DFT results

optB88-vdW//r²SCAN+rVV10 run on amorphous WO3 slab with a surface OH density of 4.1 per nm², modeling the native oxide on tungsten, reaction O-H* + Ru(tmm)(CO)3 → O-Ru(CO)3(tmm·H)* (Ru(tmm)(CO)3 = tricarbonyl(trimethylenemethane)ruthenium) at a full inhibitor layer of acetic acid (bound by AcOH + OH* → C2H3O2* + H2O; 3.4 per nm²), less one molecule per cell,, A = 1.46 nm² per cell (remark: not checked against measurements; from a constrained structure, not a true saddle; one patch of a glass that a learned potential made) finished: apparent barrier (transition state vs. separated reactants) = 0.09 eV, activation barrier relative to the adsorbed state = 1.04 eV, transition-state energy difference between the inhibited and uninhibited surfaces (inhibited − uninhibited, each at its best site) = -0.03 eV
r²SCAN+rVV10 on rescaled rev-vdW-DF2 geometries run on single Ge-for-Mo substitution 2.3 Å deep in the Mo/Si-terminated (110) slab of tetragonal MoSi2 (remark: the same calculation in rev-vdW-DF2 missed its lab check on pure metals; metastable, as a structure with a displaced host atom lies lower) finished: substitution energy of Ge for Mo relative to bulk Ge and bulk Mo = 4.52 eV, solute segregation energy (zero at the corresponding site 4.6 Å deep, negative where this site is more stable) = -0.98 eV
r²SCAN+rVV10 run on Si27C18O45H54 supercell representing low-k OSG (SiCOH) with 2 terminal methyls per 3 Si, reaction Si-O + CH3OH → Si-OCH3 + H-O of one molecule with one Si-O bond, pre-reaction complex at one 1.63 Å bond chosen for a low-energy transition state, attacked Si bonded to 4 O, leaving O bonded to 2 Si, Si–O–Si angle 134° (remark: the glass is a bond-switching model) finished: Si–O distance (attacked atom to leaving atom) = 1.62 Å, internuclear distance r between the attacked silicon and the oxygen of the attacking molecule = 3.73 Å, distance of the transferred hydrogen atom from the molecule's oxygen atom = 0.97 Å, distance between the leaving-group oxygen and the transferring hydrogen = 2.79 Å
r²SCAN+rVV10 run on parallel bilayer of H-MoTe2 in AbA AbA stacking, 2 GPa out-of-plane compression, bottom-to-top site notation, anions capitalized (remark: not checked against measurements) finished: ΔE (ΔH under pressure) vs. AbA BcB stacking = 173.34 meV per unit cell, vertical distance between the nearest atomic planes of adjacent layers = 3.954 Å
ωB97M-V//ωB97X-D3(BJ) run on gas-phase dissociation dmap⁻ → CH2NMe2⁻ + MeCHO, parent molecule: 1-dimethylamino-2-propoxyl radical (remark: not checked against measurements) finished: energy change on dissociation at 0 K = 2.10 eV
r²SCAN ΔSCF on r²SCAN+rVV10 geometries run on hydroxylated monoclinic HfO2(-111), with 2.3 terminal OH and 2.3 bridging OH per nm², C atom (bonded to 3 H and C; one of 3 alike) of intact adsorbed GaEt3, coverage 0.76 per nm² (remark: not checked against measurements) finished: ΔEB(C 1s) relative to C bound to 3 H and C in the free Ga(C2H5)3 molecule = -0.88 eV, initial-state part of the C 1s shift (relative to C bonded to 3 H and C in gaseous GaEt3) = 0.24 eV, final-state (screening) part of the C 1s shift (relative to C bonded to 3 H and C in gaseous GaEt3) = -1.12 eV
ωB97M-V//ωB97X-D3(BJ) run on the gas-phase dissociative ionization e⁻ + Sn(O)Me → SnMe + O⁺ + 2 e⁻ (remark: not checked against measurements) finished: reaction threshold energy from thermochemistry at 0 K = 17.40 eV
r²SCAN+rVV10 run on (110)-oriented germanium in which every top surface atom carries one H atom, etch step (*Ge)(*GeH)2GeF + HCl(g) → (*Ge)(*GeH)GeClF + *GeH2 (HCl breaking the Ge-Ge chain bond), simulation cell of 1.36 nm² finished: transition-state shift in the cell's outward dipole moment, referenced to the surface before the step = -0.12 e Å, Hirshfeld (stockholder) charge of the reacting chlorine atom in the activated complex = -0.10 e, Hirshfeld (stockholder) charge of the reacting hydrogen atom in the activated complex = -0.01 e, out-of-plane dipole change per cell with the reaction products still adsorbed (relative to the surface before reaction, positive outwards) = -0.08 e Å
RPBE on r²SCAN geometries run on nickel monoaluminide (NiAl) (space group Pm-3m), Pd substituting for Al at the (112) antiphase boundary, R = 1/2[11-1] (remark: not checked against measurements) finished: ΔE_seg (site adjacent to the fault plane, nearest position, negative = segregation favored) = -0.649 eV
PBEsol run on IrAl (space group Pm-3m), randomly distributed H interstitials, 11.8 defects per 100 lattice sites (remark: a cell changed shape, which a film might not allow; not fully relaxed) finished: DOS at EF = 0.23 states/(eV atom)
LAK + Landauer transport run on (110) TB in NiSi (MnP structure) (remark: the same calculation in r2SCAN missed its lab check on pure metals' clean boundaries) finished: RA product = 1.18 fΩ m², 1 − T̄ (T̄ = mean electron transmission probability) = 41.5 %, Landauer conductance per unit cross-sectional area = 0.3505 ×10¹⁵ S/m²
r²SCAN+rVV10 run on polar orthorhombic HfO2 with Ce substituting for 6.25% of the cations, (001) film, -2% biaxial strain, Hf30Ce2O64 SQS cell, single domain, axis 1 = long axis, axis 3 ∥ P (fluorite reference) finished: e33 (clamped-ion) = 0.67 C/m², e33 (internal-strain contribution) = -1.58 C/m², elastic stiffness coefficient C33, clamped-ion contribution = 464 GPa
vdW-DF2 run on Hf(NEtMe)4 adsorbed on TiN(111), with a full layer of O in the places of the next N, undissociated, 0.68 molecules/nm² (remark: not checked against measurements; an idealized termination; a bond of the surface opens) finished: adsorbate binding energy Eb (more negative = stronger binding) = -2.35 eV
ωB97M-V//ωB97X-D3(BJ) run on gaseous SnMe2(NHtBu), name: (tert-butylamido)dimethyltin (remark: not checked against measurements) finished: EA (adiabatic) = 1.71 eV
r2SCAN run on niobium (Nb) (space group Im-3m), tensile axis ∥ [100], all other σij = 0 (remark: past the first instability in r2SCAN) finished: minimum phonon frequency over q-points commensurate with a small supercell at a tensile strain of 7.5% (excluding acoustic modes at Γ, imaginary given as negative) = 1.57 THz, minimum phonon frequency over q-points commensurate with a small supercell at a tensile strain of 10% (excluding acoustic modes at Γ, imaginary given as negative) = 0.98 THz, minimum phonon frequency over q-points commensurate with a small supercell at a tensile strain of 17.5% (excluding acoustic modes at Γ, imaginary given as negative) = -1.68 THz
r²SCAN+rVV10//rev-vdW-DF2 run on elementary step RuCl2(CO)2* → RuCl2(CO)* + CO* on Ru(0001) at an I precoverage of 4.9 nm⁻², in-plane cell area 1.02 nm² (remark: the same calculation in rev-vdW-DF2 missed its lab check on clean surfaces' barriers; the barrier may be too low, as DFT didn't follow the whole path) finished: intrinsic activation energy of the surface step, from the adsorbed reactant = 0.75 eV, activation energy of the reverse reaction from the separately adsorbed products = 2.02 eV
scalar-relativistic MP2 run on an isolated pair of neutral Ti and Pd atoms, lowest electronic state found, head-on collision, by centre-of-mass energy (remark: not checked against measurements) finished: closest-approach distance at 1 eV = 1.633 Å, closest-approach distance at 3 eV = 1.566 Å, closest-approach distance at 30 eV = 1.255 Å, closest-approach distance at 100 eV = 1.021 Å, closest-approach distance at 300 eV = 0.806 Å, closest-approach distance at 1000 eV = 0.595 Å
LAK on r²SCAN geometries run on non-crystalline In–Ga–Zn oxide with [In]:[Ga]:[Zn] = 1:1:4, Zn atom (bonded to 5 O at 1.97 to 2.36 Å), sample 4, generated by quenching, no defect introduced (remark: such values missed their lab check; a learned potential made the glass) finished: ⁶⁷Zn quadrupole coupling constant (C_Q) = 27.3 MHz
ωB97M(2)//PBE0-D3(BJ) run on the gas-phase reaction Al(N(CH3)2)2Cp → Al(N(CH3)2)Cp + N(CH3)2 (remark: not checked against measurements) finished: ΔrH(298 K) = 358.3 kJ mol⁻¹
r2SCAN run on polar Pca2₁ ZrO2 with cation-site Ga and anion-site F fractions of 6.25% and 3.12% respectively, zero external stress, one Zr30Ga2O62F2 SQS supercell, one domain, index 1 for the long axis and 3 for the polar axis, pointing along P relative to fluorite (remark: not checked against measurements) finished: elastic constant C11 = 302 GPa, elastic constant C22 = 370 GPa, elastic constant C33 = 382 GPa, elastic constant C23 = 126 GPa, elastic constant C13 = 91 GPa, elastic constant C12 = 111 GPa
r²SCAN+rVV10 run on amorphous SiO2 with 4.1 OH groups/nm², surface O atom (bonded to Si, and to Hf of the adsorbate; 0.6 Å below the adsorbate-free surface's top heavy atom) beside the adsorbed product of the step O-H* + O-Hf(OMe)3* → (O)2Hf(OMe)2* + MeOH (earlier: Hf(OMe)4 monomer binds at O-H and loses OMe as MeOH), coverage 0.69 × 10¹⁴ cm⁻² (remark: one small patch, and a learned potential made the glass; the surface is metastable, as it has a lower form; the product may have lower forms) finished: r(O-Si) = 1.58 Å, O(surface)-Hf(adsorbate) bond distance = 1.95 Å
r2SCAN run on Os (space group P63/mmc), free-standing 1.23 nm diameter [2-1-10] nanowire, 23 atoms per repeat (remark: magnetic here, unlike the bulk, perhaps spuriously; functionals differ widely on its moments; its moments gain little, and may vanish with more k-points) finished: highest atom-resolved magnetic moment = 0.26 μB, lowest signed atom-resolved magnetic moment (positive along the largest moment) = -0.07 μB, Σμ_i over all atoms in the 23-atom cell = 0.68 μB
optB88-vdW//rev-vdW-DF2 run on reaction HMe-amd* → Me-amd* + H* on Ru/Si-terminated CsCl-type RuSi(110), HMe-amd: N,N'-dimethylacetamidine, Me-amd: N,N'-dimethylacetamidinate (remark: not checked against measurements) finished: reaction energy with each species adsorbed separately = -0.29 eV
r²SCAN-D4/SMD//B3LYP-D4 run on aqueous cleavage of the Si-Si bond of SiH-Si at a corner of a ten-atom cage cut from silicon and capped with H, as on a (111) face (a cluster model of silicon) by water, +3 explicit H2O, pure H2O, associative (remark: this method missed its lab check; the change with temperature is unreliable) finished: log10 of the Eyring rate constant per bond (s⁻¹) in pure water at 80 °C = -7.3, log10 of the Eyring rate constant per bond (s⁻¹) in pure water at 160 °C = -5.1
ωB97M-V//ωB97X-D3(BJ) run on gaseous InF3(OMe2), name: (dimethyl ether)trifluoroindium finished: O 2p character of the orbital vacated on vertical ionization = 61 %, H 1s character of the orbital vacated on vertical ionization = 20 %, C 2p character of the orbital vacated on vertical ionization = 10 %, F 2p character of the orbital vacated on vertical ionization = 6 %, hole-orbital RMS radius (vertical ionisation) = 1.6 Å
RPBE ΔSCF on r²SCAN+rVV10 geometries run on Cu(111) (clean surface), Cl atom (bonded to Hf) of intact adsorbed HfCl4, coverage 1.14 × 10¹⁴ cm⁻² (remark: not checked against measurements) finished: Cl 2p3/2 XPS chemical shift referenced to Cl bonded to Hf in the free HfCl4 molecule after addition of the adsorbate-free surface's work function = -2.90 eV
LAK + Boltzmann transport with a constant mean free path run on CaRhIn (space group Pnma), geometry optimized at the r²SCAN level, axis convention b < a < c (remark: not checked against measurements) finished: orbital MR (B ⊥ I, Bλ = 100 T nm, three-axis average) = 3.1 %, orbital MR (B ⊥ I, Bλ = 1000 T nm, three-axis average) = 56 %, orbital LMR at B × MFP = 100 T nm (mean of three axes) = 1.7 %, orbital LMR at B × MFP = 1000 T nm (mean of three axes) = 27 %
LAK on r²SCAN geometries run on amorphous In2O3, O atom (bonded to 4 In; 3.23 Å from the defect) at an O vacancy (charge +2; the missing O was bonded to 3 In; nearest metals In at 2.2 Å, In at 2.6 Å, In at 2.7 Å, In at 3.4 Å and In at 3.7 Å) (remark: such values missed their lab check; a learned potential made the glass; includes a lasting rearrangement of the glass; the sign means little, as η is near 1) finished: oxygen-17 quadrupolar coupling C_Q = -2.17 MHz
HSE06 ΔSCF on r²SCAN geometries run on wurtzite GaN (space group P63mc), Ta on Ga's site, charge +2, atom: N with 1 Ta at 1.95 Å and 3 Ga at 2.03 Å, 1.9 Å from the defect (remark: such values missed their lab check) finished: binding-energy shift of the N 1s photoemission peak from its position in the defect-free material = 1.36 eV
PBEsol run on one Ru adatom on Si(110):H (one H on each surface Si), any adsorbate–surface reaction included (remark: the same calculation in r2SCAN+rVV10 missed its lab check; it reacts with the surface, and a lower structure may well be missing) finished: energy required to remove the adatom from the surface to vacuum as a free atom = 6.11 eV
r2SCAN run on N on O's site in amorphous In-Ga oxide (In:Ga = 3:1), charge +1, as N bonded to an O, with O bonded to Ga at 1.89 Å, and N bonded to Ga at 1.92 Å, Ga at 2.00 Å, In at 2.29 Å (remark: a learned potential made the glass) finished: O–N bond length = 1.524 Å, harmonic wavenumber of the highest localised defect vibration (host immobilised) = 785 cm⁻¹, AIM charge q(O) of that atom = -0.90 e, AIM charge q(N) of that atom = -0.91 e
PBEsol run on perovskite SrTiO3 with 1 Ti replaced by Zr in a supercell of 4 formula units, fully strained epitaxial (001) film on SrMoO3, P1 phase (remark: not checked against measurements; for one orientation of the dopants) finished: softest optical mode frequency at Γ (20 atoms per cell, LO-TO splitting not included) = 37 cm⁻¹, highest Γ-point optical phonon frequency (20-atom cell, without LO-TO splitting) = 812 cm⁻¹